Computed values

## Hf-substituted wurtzite GaN (cation-site fraction 6.25%) with compensating cation vacancies (cation-site fraction 2.08%), stress-free, one Ga44Hf3N48 SQS, homogeneous ferroelectric reversal along the path through the layered-hexagonal nonpolar reference
HSE06 on r2SCAN+rVV10 geometries results
calculated band-gap energy (at the transition state): 2.62 eV

## the reaction Mo(C6H6)2(g) + 2 SiH4(g) → MoSi2(s) + 2 C6H6(g) + 4 H2(g)
ωB97M(2) with measured sublimation enthalpies and rev-vdW-DF2's formation energy of the solid results
remark: the same calculation in ωB97M-V missed its lab check
enthalpy of reaction at 298 K: -3.07 eV

## the gas-phase reaction PH2(NEt2) → PH3 + EtN=CHMe
transition-state theory on ωB97M-V//PBE0-D3(BJ) results
remark: not checked against measurements
base-10 logarithm of the high-pressure limiting rate constant (in s⁻¹) at 200 °C: -23.3
base-10 logarithm of the high-pressure limiting rate constant (in s⁻¹) at 300 °C: -16.9
base-10 logarithm of the high-pressure limiting rate constant (in s⁻¹) at 400 °C: -12.3

## 4H-SiC, Ca on the Si site, 4H, site Si_k, q = +1, 2S = 3, n_def = 1 × 10²⁰ cm⁻³, no phonon-carrier scattering
HSE06 (partly with r2SCAN force constants) + T-matrix and Boltzmann transport results
remark: the same calculation in r2SCAN missed its lab check on dopants that give free carriers; the defect's scattering is probably a little low; leaves out scattering by the defect's spin or reorientation; from a small supercell, whose images affect the defect strongly
average rate of phonon scattering by defects at 2 THz: 1.7 ns⁻¹
average rate of phonon scattering by defects at 3 THz: 20 ns⁻¹
average rate of phonon scattering by defects at 4 THz: 410 ns⁻¹
average rate of phonon scattering by defects at 6 THz: 83 ns⁻¹
average rate of phonon scattering by defects at 8 THz: 97 ns⁻¹
average rate of phonon scattering by defects at 12 THz: 110 ns⁻¹

## gaseous Bi(SiH3)3, name: tris(silyl)bismuth
r2SCAN-D4//ωB97X-D3(BJ) results
remark: not checked against measurements
vertical ionization potential: 8.65 eV
adiabatic ionisation potential (AIP): 7.79 eV
electron affinity E(optimized neutral) − E(optimized anion): 0.58 eV
VDE of the anion: 1.53 eV

## gaseous ZrCl4(py)⁺, doublet, cation of: tetrachloro(pyridine)zirconium
ωB97X-D3(BJ) results
Zr partial atomic charge (Hirshfeld): 0.65 e
lowest Hirshfeld (stockholder) charge at any one chlorine centre: -0.09 e
maximum Hirshfeld atomic charge q_max(Cl): 0.06 e
Hirshfeld charge on the pyridine ligand: 0.46 e
net Hirshfeld spin population at the Zr site: 0.01
minimum Hirshfeld atomic spin population ρs(Cl): 0.00

## the aqueous cleavage of the Ge-Si bond of Ge(SiH3)(OH)2-SiH3 (a cluster model of SiGe) by OH⁻ with N(CH3)4⁺, 3 further explicit waters, etchant at 1 mol/L, its parts already together, associative path
PBE0-D3(BJ)/SMD//B3LYP-D4 results
remark: this method missed its lab check
ΔG of the reactant complex vs. separated reactants (25 °C): -2.4 kJ mol⁻¹
ΔG(separated reactants → TS1) for Ge-O formation with 2 H transfers at 25 °C: 30.8 kJ mol⁻¹
free energy of intermediate 1 (adduct) at 25 °C with respect to the separated reactants: 19.8 kJ mol⁻¹
Gibbs free energy change ΔG on going from the separated reactants to the second TS (Ge–Si scission) at 25 °C: 64.9 kJ mol⁻¹
Gibbs free energy of the second intermediate (bond cleaved, new group on the central atom) relative to the separated reactants at 25 °C: 56.3 kJ mol⁻¹
ΔG(separated reactants → H-transfer TS3) at 25 °C: 64.8 kJ mol⁻¹

## reaction SnF3(NH2)(g) → SnF3(g) + NH2(g)
r2SCAN-D4//ωB97X-D3(BJ) results
remark: not checked against measurements
bond dissociation energy D_0: 2.86 eV

## a-SiO2 with 4.1 OH/nm², reaction O-H* + SiMe3(NC4H8) → O-SiMe3* + pyrrolidine (first ligand exchange), 1.45 nm² surface cell
ωB97M-V//r2SCAN+rVV10 results
remark: r2SCAN+rVV10 missed its lab check on barriers; a barrierless path may exist; one patch of a glass that a learned potential made; the saddle covers only part of the step
activation barrier from an intermediate: 0.42 eV
ΔE‡ measured from the infinitely separated reactants: -0.79 eV
reverse barrier from the adsorbed products: 1.07 eV
overall barrier height, largest energy difference between any state and a later, higher one, counting desorption: 0.88 eV

## β-Si3N4 (P63/m), Mn on Si's site, charge -1, spin 2, about Cs symmetry, nucleus: Mn with 4 N at 1.85 to 1.93 Å, part of the defect and with the most spin
r2SCAN on HSE06 geometries results
remark: not checked against measurements; the sign means little, as η is near 1
e²Qq/h (⁵⁵Mn): 84.8 MHz

## attack by H2O2, with retention of its O–O bond, that ruptures the Si–O bond of a Si(OH)2F-OSiH3 cluster representing SiO2 in aqueous medium, plus 3 explicit H2O, etchant conc. 1 M, proceeding associatively
DLPNO-CCSD(T)/CBS//B3LYP-D4 plus ωB97M-V/SMD solvation results
remark: this method missed its lab check; the change with temperature is unreliable
base-10 logarithm of the per-bond Eyring rate in s⁻¹ at 80 °C and an etchant concentration of 1 mol L⁻¹: -2.3

## hydrogenated a-SiC containing 42 atom % H (Si40C44H60 supercell), reaction Si-H + HCl → Si-Cl + H2 of one molecule with one Si-H bond, at one 1.49 Å bond picked for a low transition state, with the attacked Si bonded to 1 H and 3 C, and the leaving H to 1 Si, at the transition state
r2SCAN+rVV10 results
remark: the glass is a bond-switching model
ν_imag (rest of the glass frozen): 334 cm⁻¹
Si–H distance for the scissile bond (attacked to departing atom): 1.87 Å
r(Si_attacked–Cl_molecule): 2.79 Å
r(Cl_mol···H_transferred): 1.97 Å
distance between the leaving H and the transferred H: 0.81 Å

## Rh (Fm-3m), free-standing 0.94 nm thick (110) film, 7 atomic layers
DFT (r2SCAN) results
remark: this method missed its lab check on elements' work functions; magnetic here, unlike the bulk, perhaps spuriously
work function: 4.67 eV

## Pd2Al3 (P-3m1), Al vacancy
DFT (r2SCAN) results
remark: not checked against measurements
activation volume of migration in the basal plane: 2.0 Å^3
Vineyard attempt frequency in the basal plane: 13 THz
modulus of the saddle-point imaginary phonon frequency for migration perpendicular to the c axis: 3.7 THz

## reaction TaNCl* → TaN* + Cl* on N-terminated ε-TaN(10-11)
r2SCAN+rVV10//rev-vdW-DF2 results
remark: the same calculation in rev-vdW-DF2 missed its lab check
forward activation barrier from the adsorbed reactant: 0.54 eV

## In2O3 in the amorphous state, O atom (bonded to 4 In at 2.10 to 2.23 Å) (the lower in coupling of 2 such), melt-quench model no. 2, without defects
r2SCAN with semicore states results
remark: such values missed their lab check; a learned potential made the glass
¹⁷O quadrupolar coupling constant C_Q: -2.89 MHz

## [RuF5(H2O)]2- (solvent: water), six-coordinate octahedral, total spin 1/2
ωB97M-V/SMD//B3LYP-D4 with no outer waters results
E_HOMO: -7.841 eV
E_LUMO (possibly a diffuse state): 0.783 eV
gas-to-solution transfer energy (continuum solvent model): -957.2 kJ mol⁻¹
dipole moment (origin at the center of mass): 10.41 D

## arsenic–iodine neutral-atom pair in isolation, lowest-energy state found, separate α and β spatial orbitals
scalar-relativistic r2SCAN results
difference between the numbers of majority- and minority-spin electrons at 1.5 Å: 2
difference between the numbers of majority- and minority-spin electrons at 1.6 Å: 2
difference between the numbers of majority- and minority-spin electrons at 1.8 Å: 2
difference between the numbers of majority- and minority-spin electrons at 2 Å: 2
difference between the numbers of majority- and minority-spin electrons at 2.2 Å: 2
difference between the numbers of majority- and minority-spin electrons at 2.4 Å: 2

## bare copper(111), reaction Hf(NMe2)4 → C8H23HfN4* + H* (by C-H scission; Hf(NMe2)4 = tetrakis(dimethylamido)hafnium) at a full inhibitor layer of 3-hexyne (bound by hexyne → C6H9* + ½ H2; 2.7 per nm²), 10 Pa gas pressure, 1.48 nm² cell
transition-state theory on rev-vdW-DF2//r2SCAN+rVV10 results
remark: not checked against measurements; a product has no bond to the surface, and might desorb; an unconfirmed saddle; assumes that the H is carried off; the inhibitors move aside, over an unknown barrier; with estimated vibrations
lg(r_net / s⁻¹) per site, competing pathways excluded, T = 150 °C: -17.7
lg(r_net / s⁻¹) per site, competing pathways excluded, T = 250 °C: -15.4
lg(r_net / s⁻¹) per site, competing pathways excluded, T = 350 °C: -13.8

## gas-phase dissociative ionization e⁻ + AlH2(NEt2) → AlH2 + NEt2⁺ (rearranged) + 2 e⁻
B2GP-PLYP-D3(BJ)//ωB97X-D3(BJ) results
remark: not checked against measurements
0 K thermochemical limit for the reaction: 9.09 eV

## rutile (TiO2), O monovacancy, charge 0, spin 1, about C1 symmetry, nucleus: O with 3 Ti at 1.88 to 1.98 Å, 5.8 Å from the atom with the most spin
r2SCAN on HSE06 geometries results
remark: in a test radical the isotropic part was over 25% off the all-electron value
isotropic part of the ¹⁷O hyperfine tensor: 2.26 MHz
anisotropic part b of the ¹⁷O hyperfine interaction (A∥ = a_iso + 2b): -1.25 MHz

## amorphous In-Ga-Zn oxide (In:Ga:Zn = 2:1:1), O atom (bonded to 3 In; 3.24 Å from the defect) at an O vacancy holding two H (charge 0; as two H on metals; the missing O was bonded to 2 In and 2 Zn; nearest metals Zn at 2.0 Å, In at 2.1 Å, In at 2.2 Å, Zn at 2.5 Å and Zn at 3.4 Å)
DFT (r2SCAN) results
remark: not checked against measurements; a learned potential made the glass; with the core hole its sign may differ
O 1s binding energy shift without final-state effects, relative to the O average in the defect-free film: -0.42 eV
initial-state O 1s core-level binding energy shift relative to the same atom in the defect-free structure: 0.05 eV

## bare tungsten(110), reaction Hf(OtBu)4 → Hf(OtBu)3* + OtBu* (Hf(OtBu)4 = tetrakis(tert-butoxo)hafnium) at a full inhibitor layer of acetylacetone (enol) (bound by Hacac → C5H7O2* + ½ H2; 2.7 per nm²), 1.48 nm² supercell
optB88-vdW//r2SCAN+rVV10 results
remark: not checked against measurements; from a constrained structure, not a true saddle; the inhibitors move aside, over an unknown barrier
transition-state level, with the zero of energy at the separated reactants: 3.56 eV
activation energy from the adsorbed state: 4.69 eV
shift of the transition-state energy by the inhibitor, inhibited less uninhibited surface, each at its best site: 5.98 eV

## Ga in place of one Si atom 4.2 Å below the Si-terminated TaSi2(10-12) surface
BEEF-vdW on rescaled rev-vdW-DF2 geometries results
remark: the same calculation in rev-vdW-DF2 missed its lab check on pure metals
substitution energy of Ga for Si (Ga referenced to gas-phase GaH3 minus 3/2 H2, Si to solid Si): -0.75 eV

## clean Si(001)-(2×1) surface with Sb as the topmost atomic layer, reaction Ge (adatom) + Sb (top layer) → Ge (top layer) + Sb (adatom) (incorporation of an adatom), 2.36 nm² surface cell
rev-vdW-DF2//r2SCAN+rVV10 results
remark: not checked against measurements; includes a rearrangement of the surface
incorporation energy, with negative values meaning that incorporation is favored: 0.26 eV

## the aqueous cleavage of the Si-N bond of Si(NH2)(OH)2-NHSiH3 (a cluster model of silicon nitride) by HF with H3O⁺, 3 further explicit waters, etchant at 1 mol/L, its parts already together, associative path
r2SCAN-D4/SMD//B3LYP-D4 results
remark: this method missed its lab check
ΔG of the reactant complex vs. separated reactants (25 °C): -24.2 kJ mol⁻¹
G(TS1) − G(separated reactants) for Si–F formation at 25 °C: -10.5 kJ mol⁻¹
free energy of intermediate 1 (adduct) at 25 °C with respect to the separated reactants: -58.2 kJ mol⁻¹
relative free energy of the second transition structure (H transfer) at 25 °C, with the sum of the isolated reactants set to zero: -54.1 kJ mol⁻¹
second-intermediate free energy referenced to the free reactants (adduct, 25 °C): -73.8 kJ mol⁻¹
relative Gibbs energy of the post-reaction complex (25 °C, separated reactants as zero): -112.8 kJ mol⁻¹

## Si(001)-(2×1):H surface (termination intact outside the sites involved), band of the bend of GeH bonded to Ge and two Si (2 modes per cell) at the reacting site after the step SnH4(g) → SnH3* + H* (at the two atoms of one dimer (bare Ge and bare Ge)), cell area 2.4 nm²
rev-vdW-DF2 results
remark: not checked against measurements; the product may have lower forms
IR intensity per cell with the field normal to the surface: 0.8 km/mol

## the reaction AlH(CH3)2I* → AlH(CH3)2* + I* on Al-terminated Al3Ti(110)
harmonic transition-state theory on rev-vdW-DF2 results
remark: this method missed its lab check on barriers; a bond is so stretched that an adsorbate may be little more than its pieces; the path may not begin at the reactant's pose
log10(k1/s⁻¹), forward step, T = 200 °C: 10.5
log10(k1/s⁻¹), forward step, T = 300 °C: 10.7
log10(k1/s⁻¹), forward step, T = 400 °C: 10.9

## a-InGaZnO4 (cooling rate 270 K/ps), O atom (bonded to 2 In, 1 Ga and 1 Zn at 1.97 to 2.36 Å), melt-quench model no. 7, without defects
r2SCAN with semicore states results
remark: such values missed their lab check; a learned potential made the glass
¹⁷O quadrupolar coupling constant C_Q: -1.69 MHz

## bare Si(001)-2×1 surface, reaction SiHCl3(g) → SiCl3* + H* (dissociative adsorption) at neighbouring atoms of two dimers in one row (bare Ge and bare Ge), 2.36 nm² surface cell
transition-state theory on HSE06-D3(BJ)//r2SCAN+rVV10 results
remark: r2SCAN+rVV10 missed its lab check on barriers; a state with two lone dangling bonds may have a lower, spin-polarized form
log₁₀ of the rate of crossing the barrier from the gas, per free site, in s⁻¹, at p = 1 Torr and T = 400 °C: 1.5
log₁₀ of the rate of crossing the barrier from the gas, per free site, in s⁻¹, at p = 1 Torr and T = 600 °C: 1.5
log₁₀ of the rate of crossing the barrier from the gas, per free site, in s⁻¹, at p = 1 Torr and T = 800 °C: 1.5
log₁₀ of the rate of crossing the barrier from the gas, per free site, in s⁻¹, at p = 1 Torr and T = 1000 °C: 1.6
log10 of the surface reaction rate constant in s⁻¹, starting from the adsorbed state, at 400 °C: 8.0
log10 of the surface reaction rate constant in s⁻¹, starting from the adsorbed state, at 600 °C: 8.9

## B-Nb2O5, interstitial Si
hybrid DFT (HSE06) results
remark: a lower state may be missing; this method missed its lab check on levels
ZPL position for hole capture by a center of charge +3: 3.31 eV
lattice relaxation energy for hole capture by the +3 charge state: 1.04 eV
mean phonon energy of the q → q + 1 hole-capture transition with q = +3: 83 meV
lower-bound Huang-Rhys factor for capture of a hole by the defect with charge +3: 12.5
classical barrier ΔEb for non-radiative hole capture in the +3 charge state: 1.24 eV
luminescence band maximum for radiative capture of a hole by the defect with charge +3: 2.27 eV

## Ga atom dissolved interstitially in amorphous SiBCN with 8% H content, averaged over the lowest-energy site in each cell
PBEsol on r2SCAN geometries results
remark: not checked against measurements; the glass is a bond-switching model; the guest binds to a flaw of the glass in some cells
charge-state transition level (+/0) referenced to the VBM: 1.25 eV